Computed values

Crystal; Space group; System; Theory; Remark; Result
a-InGaZnO₄ (low density, 5.24 g/cc); -; "O atom (bonded to 1 In, 1 Ga and 2 Zn; 2.88 Å from the defect) at an O vacancy (charge +2; the missing O was bonded to 1 In, 1 Ga and 1 Zn; nearest metals In at 2.5 Å, Zn at 2.7 Å, Ga at 2.8 Å, Zn at 3.0 Å and In at 3.1 Å)"; DFT-r2SCAN; "not checked against measurements; a learned potential made the glass; without the cell's charged background, about 0.2 eV higher per unit of positive charge; with the core hole its sign may differ"; "O 1s binding energy shift without final-state effects, relative to the O average in the defect-free film 1.08 eV; O 1s binding energy shift in the initial-state approximation, relative to the same atom without the defect 0.58 eV"
iridium interstitial in amorphous W₃₉Si₂₃N₃₈; -; relaxed from the largest voids, mean over sites; RPBE on r2SCAN geometries; "the same calculation in r2SCAN missed its lab check; a learned potential made the glass; the glass settled further at some sites; single hops understate the barrier to diffusion"; "smallest single-jump activation barrier 1.48 eV; solution energy at the saddle point of the lowest-barrier hop, relative to bulk Ir 1.94 eV"
the reaction CH3CHC(O)CHC* → CH3CC(O)CHC* + H* on Ru(0001); -; -; optB88-vdW//rev-vdW-DF2; not checked against measurements; ΔE of reaction with adsorbates at infinite separation 0.30 eV
gaseous MoF4Cl2; -; name: dichlorotetrafluoromolybdenum; ωB97M-V//ωB97X-D3(BJ); -; "E(cation//cation) − E(cation//neutral) -1.46 eV; anion relaxation energy (E_relaxed − E_neutral geometry) -0.36 eV"
wurtzite AlN; P63mc; Hf on Al's site; DD-RSH-CAM; "a lower state may be missing; this method missed its lab check on levels"; full width at half maximum of the emission band at 300 K for hole capture at charge 0 0.69 eV
gas-phase reaction YCp3 + NH3 → YCp2(NH2) + CpH; -; -; PBE0-D3(BJ); not checked against measurements; "heat of reaction at 298 K (ΔH, negative if exothermic) 86.1 kJ/mol; reaction entropy at 298 K and 1 bar 53 J/(mol K)"
an O vacancy with added H near the interface of amorphous Al2O3 on amorphous InGaZnO4; -; 0.2 Å into the amorphous InGaZnO4 from interface 1; HISS; "one site in one model; one charge is only metastable; the passivant doesn't stay bonded at the defect; its depth differs with its charge; the same calculation in HSE06 missed its lab check"; (+3/+2) charge transition level above the VBM of amorphous InGaZnO₄ 4.68 eV
amorphous SiO₂ surface with an OH density of 4.1 nm⁻²; -; reaction O-H* + Si(nPr)Cl3 → O-SiCl3* + C3H8 (first ligand exchange), 1.45 nm² cell; r2SCAN+rVV10; "not checked against measurements; one patch of a glass that a learned potential made"; "precursor-state adsorption energy before reaction (negative = bound) -0.79 eV; reaction energy with both reactants and products at infinite separation -1.43 eV; energy of the adsorbed products relative to the separated reactants, before desorption -1.73 eV; desorption energy E_des (gaseous product) 0.31 eV"
free-standing (001) slab of monoclinic (P21/c) ZrO₂ with 6 cation layers; -; with 1 NH3 taken up on each face per 27 Å² cell; r2SCAN on r2SCAN+rVV10 geometries; not checked against measurements; "specific surface energy (mean of both faces, relative to the crystal and free NH3 at 0 K) 0.81 J/m^2; energy with respect to the bulk monoclinic (P21/c) phase and isolated NH₃ at 0 K 225.3 meV per cation; mean NH₃ uptake energy per molecule, relative to the adsorbate-free film (negative if downhill) -1.295 eV"
bare Mo(110); -; "O atom (in C5MoO5; bonded to C; one of 2 alike) of the adsorbed product of the step Mo(CO)6 → Mo(CO)5* + CO*, coverage 0.89 per nm²"; r2SCAN ΔSCF on r2SCAN+rVV10 geometries; "not checked against measurements; the product may have lower forms"; "O 1s binding energy plus the adsorbate-free surface's work function, minus the 1s binding energy of O bonded to C in gaseous hexacarbonylmolybdenum -2.73 eV; initial-state part of the O 1s shift (relative to O bonded to C in gaseous hexacarbonylmolybdenum, after adding the adsorbate-free surface's work function) -0.41 eV; final-state (screening) part of the O 1s shift (relative to O bonded to C in gaseous hexacarbonylmolybdenum, after adding the adsorbate-free surface's work function) -2.32 eV"
amorphous TiO₂ surface with an OH density of 4.1 nm⁻²; -; reaction O-H* + RuCpEt(CO)2 → O-RuEt(CO)2* + CpH (RuCpEt(CO)2 = dicarbonyl(cyclopentadienyl)(ethyl)ruthenium), 1.46 nm² cell, gas at 10 Pa; transition-state theory on ωB97M-V//r2SCAN+rVV10; "r2SCAN+rVV10 missed its lab check on sticking probabilities; a higher saddle may lie on the way; one patch of a glass that a learned potential made; with estimated vibrations"; "log10(net TOF / s⁻¹) at 150 °C, without competing reactions -11.8; log10(net TOF / s⁻¹) at 250 °C, without competing reactions -9.3; log10(net TOF / s⁻¹) at 350 °C, without competing reactions -7.7; log10(net TOF / s⁻¹) at 450 °C, without competing reactions -6.6"
bare C54-TiSi2(001); -; "C atom (bonded to H, 2 C and Mg; one of 6 alike) of intact adsorbed MgCp2, coverage 0.64 per nm²"; r2SCAN+rVV10; "the thin slab distorts; the surface is metastable, as it has a lower form; partly dissociated, with a bond stretched by over 18%"; "C–H bond length 1.08 Å; smallest bond length d(C–C) 1.40 Å; maximum C–C bond length 1.43 Å; C–Mg bond length 2.47 Å; vertical distance above the highest heavy atom of the adsorbate-free surface 4.4 Å"
loss of one I atom from adsorbed SiClI₂ to the surface, forming SiClI* and I*, on Si-terminated NiSi₂(111); -; -; rev-vdW-DF2; -; "length of the breaking Si-I bond in the transition state 3.28 Å; rigid-slab imaginary frequency at the first-order saddle point, given as a positive number 48 cm-1; net Bader charge on the adsorbate in the activated complex -0.42 e; ZPE(TS) − ZPE(reactant state) -0.02 eV"
gaseous GaMe(iPr)⁻; -; anion of: isopropyl(methyl)gallium; ωB97M-V//ωB97X-D3(BJ); -; multiplicity of the electronic ground state 1
substitutional La on the Mo site in freestanding 2H-MoS₂ monolayer; -; -; DFT-HSE06; "a further charge may be stable; a charge is only barely stable"; "upper end of the range of stable charges 1 e; lowest stable charge state -2 e"
zinc-blende AlAs; No. 216; Hᵢ, in its lowest form at each charge; DFT-HSE06; "it may have changed its form; not checked against measurements"; thermodynamic transition level +1/-1 above the valence band edge for -2% biaxial strain on (001), in the most stable defect orientation 0.912 eV